Compound  System  Theory  Remark  Result
methylated a-SiO$_2$ slab modeling SiOCH, bearing 2.8 Si-CH$_3$ groups and 1.4 OH groups per nm²  reaction [C2H3O2]* + Ru(EtCp)2 → EtCp* + [C2H3O2]Ru(EtCp) (Ru(EtCp)2 = bis(ethylcyclopentadienyl)ruthenium) at a full inhibitor layer of acetic acid (bound by AcOH + OH* → C2H3O2* + H2O; 0.7 per nm²), lateral cell area: 1.45 nm²  ωB97M-V//r2SCAN+rVV10  not checked against measurements; a higher saddle may lie on the way; from a constrained structure, not a true saddle; one patch of a glass that a learned potential made; the slab may have a lower form  E$_{TS}$ relative to the separated reactants 2.54 eV; activation barrier from the adsorbed state 3.33 eV
amorphous Al$_2$O$_3$ with 7.2 OH per 100 Å² of surface  reaction Ru(tmm)(CO)3 → Ru(tmm)(CO)2* + CO (Ru(tmm)(CO)3 = tricarbonyl(trimethylenemethane)ruthenium) at a full inhibitor layer of butylphosphonic acid (bound by BuPO3H2 + OH* → PC4H10O3* + H2O; 5.4 per nm²), lateral cell area: 1.11 nm²  optB88-vdW//r2SCAN+rVV10  not checked against measurements; a structure isn't fully relaxed; a surface atom is drawn up, over an unknown barrier; from a constrained structure, not a true saddle; one patch of a glass that a learned potential made; the reference layer relaxed to a lower form; the slab has a lower form  E$_{TS}$ relative to the separated reactants 15.06 eV; activation barrier from the adsorbed state 15.80 eV; shift of the transition-state energy by the inhibitor, inhibited less uninhibited surface, each at its best site 14.49 eV
clean tungsten (110) surface  reaction C6H6N* + H2O → aniline + OH* at a full inhibitor layer of aniline (bound by aniline → C6H6N* + ½ H2; 2.0 per nm²), lateral cell area: 1.48 nm²  RPBE//r2SCAN+rVV10  r2SCAN+rVV10 missed its lab check on layers' densities and losses; a higher saddle may lie on the way; the saddle covers only part of the step; the top comes before the co-reactant splits  E$_{TS}$ relative to the separated reactants 0.11 eV
a-Si$_3$N$_4$ with an areal density of 4.3 per nm² for NH$_2$ and 4.3 per nm² for NH  reaction Mo(CO)6 → Mo(CO)5* + CO at a full inhibitor layer of trichloro(propyl)silane (bound by Si(nPr)Cl3 + H* → SiC3H7Cl2* + HCl; 2.6 per nm²), lateral cell area: 1.16 nm²  ωB97M-V//r2SCAN+rVV10  not checked against measurements; its edge-sharing tetrahedra may be unusually reactive; one patch of a glass that a learned potential made; the slab has a lower form  E$_{TS}$ relative to the separated reactants 1.67 eV; activation barrier from the adsorbed state 2.35 eV; shift of the transition-state energy by the inhibitor, inhibited less uninhibited surface, each at its best site 1.11 eV; reaction energy before product desorption, relative to the separated reactants 0.84 eV; ΔE$_r$ for non-interacting reactants going to non-interacting products 0.86 eV
clean ruthenium (0001) surface  reaction Hf(NMe2)4 → Hf(NMe2)3* + NMe2* (Hf(NMe2)4 = tetrakis(dimethylamido)hafnium) at a full inhibitor layer of thiophene (bound by thiophene → C4H4S*; 2.5 per nm²), lateral cell area: 1.57 nm²  rev-vdW-DF2//r2SCAN+rVV10  not checked against measurements; from a constrained structure, not a true saddle  E$_{TS}$ relative to the separated reactants 1.90 eV; activation barrier from the adsorbed state 2.70 eV; shift of the transition-state energy by the inhibitor, inhibited less uninhibited surface, each at its best site 4.46 eV